Crystal & System & Method & Remark & E$_{ads}$ before reaction (negative = bound) [eV] & Energy change on going from the separated reactants to the separated products [eV] & Reaction energy from separated reactants to adsorbed products, before desorption [eV] & E$_{des}$ of the gaseous product [eV] \\
\hline
chlorine-terminated Si(001)-2×1 surface, in-plane strain +1.5% (positive = tensile) & reaction SiH4(g) + Cl* → H* + SiH3Cl(g) (exchange with a surface group; the two bonds swap partners) at a surface Si atom, 2.44 nm² slab cell & rev-vdW-DF2//r2SCAN+rVV10 & not checked against measurements & -0.13 & 0.03 & 0.03 & 0.00 \\